- H/Si(001)-(2×1) (fully covered apart from the reacting sites), band of the antisymmetric Si-H stretch of SiH3 bonded to Ge (2 modes per cell) at the reacting site after the step SiH4(g) → SiH3* + H* (at the two atoms of one dimer (bare Ge and bare Ge)), 2.4 nm² cell: r2SCAN+rVV10 (remark: not checked against measurements; this method's intensities are noisy on Si and Ge, and weak ones by twofold or more; the product may have lower forms) infrared intensity (per cell, field normal to the surface) 5.1 km/mol
- α-cristobalite SiO$_2$(101) with a single-silanol density of 4.9 nm⁻², band of the bend of CH bonded to two C (mixed with the skeletal bend at C bonded to two C and Si; the 6th highest in wavenumber of 7 such; one mode per cell) at the reacting site after the step O-H* + SiPh(OMe)3 → O-SiPh(OMe)2* + MeOH, 1.6 nm² cell: r2SCAN+rVV10 (remark: not checked against measurements; the product may have lower forms) infrared intensity (per cell, field normal to the surface) 1.8 km/mol
- β-Si$_3$N$_4$(0001) covered with NH$_2$ (6.0 nm⁻²) and NH (6.0 nm⁻²), band of the antisymmetric deformation of CH3 bonded to O (6 modes per cell) at the reacting site after the step N-H* + Hf(OMe)4 → N-Hf(OMe)3* + MeOH, 1.5 nm² cell: GGA-PBEsol (remark: not checked against measurements; the product may have lower forms) infrared intensity (per cell, field normal to the surface) 4.7 km/mol
- hydroxylated m-HfO$_2$($\bar{1}$11) surface (OH coverage: 2.3 nm⁻² terminal, 2.3 nm⁻² bridging), band of the bend of OH bonded to Hf (one mode per cell) at the reacting site before the step O-H* + HfBr4 → O-HfBr3* + HBr, 1.3 nm² cell: rev-vdW-DF2 (remark: not checked against measurements) infrared intensity (per cell, field normal to the surface) 24 km/mol
- H-passivated 4H-SiC(0001) with single-bilayer steps, band of the C-H stretch of CH bonded to three Si (one mode per cell) at the reacting site before the step H* + H* → H2(g) (at an atom of a step's edge and the lower terrace's nearest (C-H and Si-H); with very narrow terraces), 2.6 nm² cell: r2SCAN+rVV10 (remark: not checked against measurements) infrared intensity (per cell, field normal to the surface) 0.0 km/mol
- hydroxylated monoclinic ZrO2(-111), with 4.5 bridging OH per nm², band of the symmetric C-H stretch of CH3 bonded to Si (3 modes per cell) at the reacting site after the step O-H* + SiMe3(NMe2) → O-SiMe3* + HNMe2, 1.3 nm² cell: GGA-PBEsol (remark: not checked against measurements; the product may have lower forms) infrared intensity (per cell, field normal to the surface) 2.3 km/mol
- hydroxylated α-Al2O3(0001), with 15.3 bridging OH per nm², band of the bend of OH bonded to two Al (one mode per cell) at the reacting site before the step O-MoF5* + H2O → O-MoF4(OH)* + HF (earlier: MoF6 binds at O-H and loses F as HF), 1.4 nm² cell: r2SCAN+rVV10 (remark: not checked against measurements; less sure, as it couples to atoms that were held) infrared intensity (per cell, field normal to the surface) 0.3 km/mol
- clean Si0.75Ge0.25(001)-2×1, band of the umbrella of SiH3 bonded to Si (one mode per cell) at the reacting site after the step SiH4(g) → SiH3* + H* (at the two atoms of one dimer (bare Si and bare Si)), 2.4 nm² cell: r2SCAN+rVV10 (remark: not checked against measurements; this method's intensities are noisy on Si and Ge, and weak ones by twofold or more; the product may have lower forms) infrared intensity (per cell, field normal to the surface) 120 km/mol
- otherwise hydrogen-terminated Ge(110) surface, band of the antisymmetric C-H stretch of CH3 bonded to Si (2 modes per cell) at the reacting site after the step SiH3CH3(g) → SiH2CH3* + H* (at two bonded surface atoms (bare Ge and bare Ge)), 1.4 nm² cell: r2SCAN+rVV10 (remark: not checked against measurements; this method's intensities are noisy on Si and Ge, and weak ones by twofold or more; the product may have lower forms) infrared intensity (per cell, field normal to the surface) 3.5 km/mol
- AlN(10$\bar{1}$0) slab with a single H adsorbed on every top-layer N and a single NH$_2$ on every top-layer Al, band of the N-H stretch of weakly hydrogen-bonded NH bonded to three Al (one mode per cell) at the reacting site before the step N-H* + MoO2Cl2 → N-MoO2Cl* + HCl, 0.9 nm² cell: rev-vdW-DF2 (remark: not checked against measurements) infrared intensity (per cell, field normal to the surface) 18 km/mol
- clean (0001) surface of ruthenium, band of the umbrella of CH3 bonded to C (one mode per cell) at the reacting site before the step Et* + H* → C2H6 (earlier: C2H6 dissociates at a bond to H), 1.0 nm² cell: rev-vdW-DF2 (remark: not checked against measurements) infrared intensity (per cell, field normal to the surface) 0.4 km/mol
- clean Si0.25Ge0.75(001)-2×1, band of the antisymmetric Si-H stretch of SiH3 bonded to Si (one mode per cell) at the reacting site after the step Si2H6(g) → Si2H5* + H* (at the two atoms of one dimer (bare Si and bare Si)), 2.5 nm² cell: rev-vdW-DF2 (remark: not checked against measurements; the product may have lower forms) infrared intensity (per cell, field normal to the surface) 33 km/mol